First-principles data

1. CH3CH2OH adsorbed on CO-precovered Rh(111) with 9.9 CO per nm², 1.01 nm² surface supercell: r2SCAN+rVV10//rev-vdW-DF2 (remark: the same calculation in rev-vdW-DF2 missed its lab check on clean surfaces; the slab's lower magnetic state isn't used) adsorbate binding energy (negative = attractive) -1.03 eV, change in adsorption energy relative to the clean surface (positive = weaker binding) -0.08 eV